Simulation summary

Within harmonic transition-state theory on optB88-vdW//rev-vdW-DF2, CH3C(CH3)OH* → CH3C(CH2)OH* + H* on W(110) (remark: the same calculation in rev-vdW-DF2 missed its lab check on barriers) is found to have a log10 of the forward rate constant in s⁻¹ (200 °C) of 8.2, a log10 of the forward rate constant in s⁻¹ (300 °C) of 9.1, a log10 of the forward rate constant in s⁻¹ (400 °C) of 9.7 and a log10 of the backward rate constant in s⁻¹ (300 °C, per site at unit coverages) of 1.6. the reaction Rh(hfac)(CO)2* → Rh(hfac)(CO)* + CO* on Rh(111) precovered with 5.7 NH per nm² (1.57 nm² cell, hfac: hexafluoroacetylacetonate) was studied in harmonic transition-state theory on rev-vdW-DF2 (remark: this method missed its lab check on clean surfaces' barriers; may be too fast, as any rise to the separated fragments isn't counted), where its log10 of the forward rate constant in s⁻¹ (200 °C) equals 9.8, its log10 of the forward rate constant in s⁻¹ (300 °C) equals 10.4, its log10 of the forward rate constant in s⁻¹ (400 °C) equals 10.8 and its log10 of the reaction probability per collision from the gas (300 °C, if the layer doesn't block it) equals 0.0. the reaction Al(acac)Cl* → Al(acac)* + Cl* on Al/Cu-terminated η2-CuAl(001) (axes b < c < a) (acac: acetylacetonate) was studied in harmonic transition-state theory on rev-vdW-DF2 (remark: this method missed its lab check on barriers), where its log10 of the forward rate constant in s⁻¹ (200 °C) equals 5.8, its log10 of the forward rate constant in s⁻¹ (300 °C) equals 7.0, its log10 of the forward rate constant in s⁻¹ (400 °C) equals 7.8 and its log10 of the backward rate constant in s⁻¹ (300 °C, per site at unit coverages) equals 11.3. Within harmonic transition-state theory on r²SCAN+rVV10//rev-vdW-DF2, N(CH3)2 transfer from adsorbed CpAl(N(CH3)2)2 to the Al/Ir-terminated IrAl(110) surface to leave adsorbed CpAl(N(CH3)2) (remark: the same calculation in rev-vdW-DF2 missed its lab check on barriers; an adsorbate's ring lies on the surface, and has nearly left its metal) is found to have a log10 of the forward rate constant in s⁻¹ (200 °C) of 1.1, a log10 of the forward rate constant in s⁻¹ (300 °C) of 3.3, a log10 of the forward rate constant in s⁻¹ (400 °C) of 4.8 and a log10 of the backward rate constant in s⁻¹ (300 °C, per site at unit coverages) of 3.1. the reaction Cu(hfac)(cod)* → Cu(hfac)* + cod* on Al-terminated θ-CuAl2(001) precovered with 15.9 Al per nm² (1.83 nm² cell, cod: 1,5-cyclooctadiene, hfac: hexafluoroacetylacetonate) was studied in harmonic transition-state theory on rev-vdW-DF2 (remark: this method missed its lab check on clean surfaces' barriers; the surface itself rearranges; the saddle has no imaginary mode on a rigid slab; may be too fast, as any rise to the separated fragments isn't counted), where its log10 of the forward rate constant in s⁻¹ (200 °C) equals 6.9, its log10 of the forward rate constant in s⁻¹ (300 °C) equals 7.9 and its log10 of the forward rate constant in s⁻¹ (400 °C) equals 8.7. the reaction Al(CH3CH(CH2)CH3)(iPr-amd)* → Al(iPr-amd)* + CH3CH(CH2)CH3* on Al-terminated Ni2Al3(10-11) (iPr-amd: N,N'-diisopropylacetamidinate) was studied in harmonic transition-state theory on rev-vdW-DF2 (remark: this method missed its lab check on barriers; a much lower path may exist), where its log10 of the forward rate constant in s⁻¹ (200 °C) equals 1.5, its log10 of the forward rate constant in s⁻¹ (300 °C) equals 3.9, its log10 of the forward rate constant in s⁻¹ (400 °C) equals 5.6 and its log10 of the backward rate constant in s⁻¹ (300 °C, per site at unit coverages) equals 5.2. decomposition of adsorbed Co(PF3)2 to adsorbed Co(PF3) and adsorbed PF3 on Co/Si-terminated CoSi2(110) was studied in harmonic transition-state theory on rev-vdW-DF2 (remark: this method missed its lab check on barriers), where its log10 of the forward rate constant in s⁻¹ (200 °C) equals 9.0, its log10 of the forward rate constant in s⁻¹ (300 °C) equals 9.7, its log10 of the forward rate constant in s⁻¹ (400 °C) equals 10.2 and its log10 of the backward rate constant in s⁻¹ (300 °C, per site at unit coverages) equals -4.9. the reaction Ir(acac)(CO)2* + O* → Ir(acac)(CO)* + CO2* on Ir(211) precovered with 7.7 O per nm² (1.82 nm² cell, acac: acetylacetonate) was studied in harmonic transition-state theory on rev-vdW-DF2 (remark: this method missed its lab check on clean surfaces' barriers; an adsorbed state may be short-lived; it may split as it lands; the path may rise further; only an estimate, as no saddle converged; may be too fast, as any rise to the separated fragments isn't counted), where its log10 of the forward rate constant in s⁻¹ (200 °C, per site at unit coverages) equals 3.7, its log10 of the forward rate constant in s⁻¹ (300 °C, per site at unit coverages) equals 5.3 and its log10 of the forward rate constant in s⁻¹ (400 °C, per site at unit coverages) equals 6.5. Within harmonic transition-state theory on r²SCAN+rVV10//rev-vdW-DF2, HfF(ads) + H(ads) → Hf(ads) + HF(ads) on Si-terminated HfSi(210) (axes b < c < a) (remark: the same calculation in rev-vdW-DF2 missed its lab check on barriers; a lower minimum lies just before the saddle) is found to have a log10 of the forward rate constant in s⁻¹ (200 °C, per site at unit coverages) of -17.0, a log10 of the forward rate constant in s⁻¹ (300 °C, per site at unit coverages) of -11.8 and a log10 of the forward rate constant in s⁻¹ (400 °C, per site at unit coverages) of -8.1. the reaction Ru(chd)(CO)* → Ru(CO)* + chd* on Al/Ru-terminated RuAl(110) (chd: 1,3-cyclohexadiene) was studied in harmonic transition-state theory on r²SCAN+rVV10//rev-vdW-DF2 (remark: the same calculation in rev-vdW-DF2 missed its lab check on barriers; the saddle has no imaginary mode on a rigid slab; close to its periodic image, so may depend on the cell's size; DFT didn't follow the whole path; the slab's lower magnetic state isn't used), where its log10 of the forward rate constant in s⁻¹ (200 °C) equals 0.5, its log10 of the forward rate constant in s⁻¹ (300 °C) equals 2.5, its log10 of the forward rate constant in s⁻¹ (400 °C) equals 3.9 and its log10 of the backward rate constant in s⁻¹ (300 °C, per site at unit coverages) equals 8.9. Within harmonic transition-state theory on r²SCAN+rVV10//rev-vdW-DF2, the dissociation of adsorbed RuCl2(CO)3 into adsorbed RuCl(CO)3 and Cl on CO-precovered Ru(0001) (7.9 CO per nm²) (slab cell with a surface area of 1.02 nm²) (remark: the same calculation in rev-vdW-DF2 missed its lab check on clean surfaces' barriers; may be too fast, as any rise to the separated fragments isn't counted) is found to have a log10 of the forward rate constant in s⁻¹ (200 °C) of 9.3, a log10 of the forward rate constant in s⁻¹ (300 °C) of 9.9, a log10 of the forward rate constant in s⁻¹ (400 °C) of 10.3 and a log10 of the reaction probability per collision from the gas (300 °C, if the layer doesn't block it) of 0.0. Within harmonic transition-state theory on r²SCAN+rVV10//rev-vdW-DF2, the reaction O2* → 2 O* on Si-terminated Mo3Si(110) precovered with 17.0 O per nm² (1.35 nm² cell) (remark: the same calculation in rev-vdW-DF2 missed its lab check on clean surfaces' barriers; the surface itself rearranges; the layer rearranges into a lower form than its reference; an adsorbed state may be short-lived; it may split as it lands; the layer has a lower arrangement that the search missed; counts from the reactant's rearranged layer; the search may have missed a lower arrangement of the layer; may include a further rebuilding of the surface) is found to have a log10 of the forward rate constant in s⁻¹ (200 °C) of 6.4, a log10 of the forward rate constant in s⁻¹ (300 °C) of 7.6 and a log10 of the forward rate constant in s⁻¹ (400 °C) of 8.4. the reaction CO* → C* + O* on Al-terminated D023-ZrAl3(110) was studied in harmonic transition-state theory on rev-vdW-DF2 (remark: this method missed its lab check on barriers; no saddle was found on the path), where its log10 of the forward rate constant in s⁻¹ (200 °C) equals 8.4, its log10 of the forward rate constant in s⁻¹ (300 °C) equals 9.1, its log10 of the forward rate constant in s⁻¹ (400 °C) equals 9.6, its log10 of the backward rate constant in s⁻¹ (300 °C, per site at unit coverages) equals -3.6 and its log10 of the reaction probability per collision from the gas (300 °C) equals 0.0. Within harmonic transition-state theory on r²SCAN+rVV10//rev-vdW-DF2, CH3F(a) → CH3(a) + F(a) on HfN(100)-Hf/N (remark: the same calculation in rev-vdW-DF2 missed its lab check on barriers; a structure isn't fully relaxed) is found to have a log10 of the forward rate constant in s⁻¹ (200 °C) of 10.7, a log10 of the forward rate constant in s⁻¹ (300 °C) of 11.2, a log10 of the forward rate constant in s⁻¹ (400 °C) of 11.5, a log10 of the backward rate constant in s⁻¹ (300 °C, per site at unit coverages) of -20.9 and a log10 of the reaction probability per collision from the gas (300 °C) of 0.0. Within harmonic transition-state theory on optB88-vdW//rev-vdW-DF2, Cl loss from Ta(CH3)Cl2* to give Ta(CH3)Cl* and Cl* on the N-terminated (10-11) facet of epsilon-TaN (remark: the same calculation in rev-vdW-DF2 missed its lab check on barriers) is found to have a log10 of the forward rate constant in s⁻¹ (200 °C) of 9.5, a log10 of the forward rate constant in s⁻¹ (300 °C) of 9.9, a log10 of the forward rate constant in s⁻¹ (400 °C) of 10.3 and a log10 of the backward rate constant in s⁻¹ (300 °C, per site at unit coverages) of 5.8. the reaction Ni(tmeda)Cl2* → Ni(CH3N(CH3)CH2CHN(CH3)CH3)Cl2* + H* on Al/Ni-terminated NiAl(110) precovered with 3.0 CH3CH(CH2)CH3 per nm² (1.64 nm² cell, tmeda: tetramethylethylenediamine) was studied in harmonic transition-state theory on r²SCAN+rVV10//rev-vdW-DF2 (remark: the same calculation in rev-vdW-DF2 missed its lab check on clean surfaces' barriers; the layer rearranges into a higher form than its reference, and a lower one may exist; may be too fast, as any rise to the separated fragments isn't counted; may be bound too weakly, as this method favours another spin), where its log10 of the forward rate constant in s⁻¹ (200 °C) equals -13.2, its log10 of the forward rate constant in s⁻¹ (300 °C) equals -8.7, its log10 of the forward rate constant in s⁻¹ (400 °C) equals -5.6 and its log10 of the reaction probability per collision from the gas (300 °C, if the layer doesn't block it) equals -18.4. Within harmonic transition-state theory on r²SCAN+rVV10//rev-vdW-DF2, the reaction Pt(CH3)3(Cp)* → Pt(CH3)3* + (Cp)* on Pt(111) (remark: the same calculation in rev-vdW-DF2 missed its lab check on barriers; only an estimate, as no saddle converged) is found to have a log10 of the forward rate constant in s⁻¹ (200 °C) of 8.2, a log10 of the forward rate constant in s⁻¹ (300 °C) of 9.1, a log10 of the forward rate constant in s⁻¹ (400 °C) of 9.6, a log10 of the backward rate constant in s⁻¹ (300 °C, per site at unit coverages) of -13.8 and a log10 of the reaction probability per collision from the gas (300 °C) of 0.0. Ni(CH2CHCH2)2* → Ni(CH2CHCH2)* + CH2CHCH2* on the (111) face of NiSi, Ni/Si-terminated, with 5.2 I nm⁻² preadsorbed (slab cell with a surface area of 1.16 nm²) was studied in harmonic transition-state theory on r²SCAN+rVV10//rev-vdW-DF2 (remark: the same calculation in rev-vdW-DF2 missed its lab check on clean surfaces' barriers; the layer rearranges into a higher form than its reference, and a lower one may exist; the saddle has no imaginary mode on a rigid slab; the surface itself rearranges; may be too fast, as any rise to the separated fragments isn't counted), where its log10 of the forward rate constant in s⁻¹ (200 °C) equals 10.3, its log10 of the forward rate constant in s⁻¹ (300 °C) equals 10.8 and its log10 of the forward rate constant in s⁻¹ (400 °C) equals 11.1. Within harmonic transition-state theory on r²SCAN+rVV10//rev-vdW-DF2, the NbF5* → NbF4* + F* step on NbSi2(10-12) with Si termination and 13.7 F per nm² preadsorbed (slab cell with a surface area of 1.53 nm²) (remark: the same calculation in rev-vdW-DF2 missed its lab check on clean surfaces' barriers; the surface itself rearranges; an adsorbed state may be short-lived; it may split as it lands; the layer rearranges into a higher form than its reference, and a lower one may exist; may include a further rebuilding of the surface; no saddle, and the path may rise further; may be too fast, as any rise to the separated fragments isn't counted) is found to have a log10 of the forward rate constant in s⁻¹ (200 °C) of -14.2, a log10 of the forward rate constant in s⁻¹ (300 °C) of -10.0 and a log10 of the forward rate constant in s⁻¹ (400 °C) of -7.1. Within harmonic transition-state theory on r²SCAN+rVV10//rev-vdW-DF2, AlH(CH3)2* dissociation to Al(CH3)2* and H* on the Al/Sc-terminated Al3Sc(111) surface at a preadsorbed N(CH3)2 coverage of 4.3 nm⁻² (slab cell with a surface area of 1.16 nm²) (remark: the same calculation in rev-vdW-DF2 missed its lab check on clean surfaces' barriers) is found to have a log10 of the forward rate constant in s⁻¹ (200 °C) of 11.7, a log10 of the forward rate constant in s⁻¹ (300 °C) of 11.9, a log10 of the forward rate constant in s⁻¹ (400 °C) of 12.0 and a log10 of the backward rate constant in s⁻¹ (300 °C, per site at unit coverages) of 9.9. CH2CHCHC* dissociation to CHCHCHC* and H* on Mo/Si-terminated t-MoSi2(110) was studied in harmonic transition-state theory on RPBE//rev-vdW-DF2, where its log10 of the forward rate constant in s⁻¹ (200 °C) equals 5.6, its log10 of the forward rate constant in s⁻¹ (300 °C) equals 6.9, its log10 of the forward rate constant in s⁻¹ (400 °C) equals 7.9 and its log10 of the backward rate constant in s⁻¹ (300 °C, per site at unit coverages) equals 8.1. the reaction of adsorbed Si2H6 with adsorbed chlorine to form adsorbed SiH3SiH2 and adsorbed HCl on Co/Si-terminated CoSi(100) carrying 8.5 preadsorbed Cl atoms per nm² (slab cell with a surface area of 1.17 nm²) was studied in harmonic transition-state theory on r²SCAN+rVV10//rev-vdW-DF2 (remark: the same calculation in rev-vdW-DF2 missed its lab check on clean surfaces' barriers; the surface itself rearranges; it may split as it lands; the layer rearranges into a higher form than its reference, and a lower one may exist; the slab's lower magnetic state isn't used), where its log10 of the forward rate constant in s⁻¹ (200 °C, per site at unit coverages) equals -4.7, its log10 of the forward rate constant in s⁻¹ (300 °C, per site at unit coverages) equals -2.0 and its log10 of the forward rate constant in s⁻¹ (400 °C, per site at unit coverages) equals -0.1. the reaction BH2OC(CH3)(CHC(CH3)(O))* → BHOC(CH3)(CHC(CH3)(O))* + H* on Ni(111) was studied in harmonic transition-state theory on rev-vdW-DF2 (remark: this method missed its lab check on barriers; a lower, chelated state may have been missed), where its log10 of the forward rate constant in s⁻¹ (200 °C) equals 13.0, its log10 of the forward rate constant in s⁻¹ (300 °C) equals 13.1 and its log10 of the forward rate constant in s⁻¹ (400 °C) equals 13.1. Within harmonic transition-state theory on RPBE//rev-vdW-DF2, the reaction H2* → 2 H* on Si-terminated PtSi(011) (axes b < a < c) precovered with 11.4 F per nm² (1.58 nm² cell) (remark: the surface itself rearranges; the layer rearranges into a lower form than its reference; an adsorbed state may be short-lived; the layer has a lower arrangement that the search missed; counts from the reactant's rearranged layer; the search may have missed a lower arrangement of the layer; may include a further rebuilding of the surface; the layer is metastable) is found to have a log10 of the forward rate constant in s⁻¹ (200 °C) of -7.5, a log10 of the forward rate constant in s⁻¹ (300 °C) of -4.4 and a log10 of the forward rate constant in s⁻¹ (400 °C) of -2.2.